Simulation summary

Q: What does DFT (LDA) give for Ga on the In site (site 3 of 3) in Ca2In8Sn [Cmmm, No. 65] (1-in-24 replacement)?
A: The D(E) averaged from about 0.4 eV below to about 0.4 eV above E_F is 0.502 states/eV per atom.

Task: estimate the DFT (PBEsol) result for a (010) film of Ti5TaCo6 (about 12 Å thick ({110} on the underlying cubic axes)).
Answer: D(E) averaged from about 0.2 eV below to about 0.2 eV above E_F 0.970 states/eV per atom, spin polarization ratio near the Fermi energy 16.20 % and maximum local spin moment 0.740 μB